Simulation summary

Formula & Space group & System & Theory & Remark & Defect formation enthalpy with the Fermi energy at midgap [eV] \\
\hline
Ge$_5$Si$_{11}$ & #1 & Sb$_\text{Ge}$ center, lattice site 1a (0.49 0.43 0.69), growth environment most favourable for its incorporation & r2SCAN with HSE06 band edges & further charges may be stable & 0.70 \\
alpha-quartz-type AlPO$_4$ & - & F$_\text{O}$ center, 6c site (0.12, 0.71, 0.27), most favorable growth conditions for this defect & r2SCAN with HSE06 band edges & - & 1.80 \\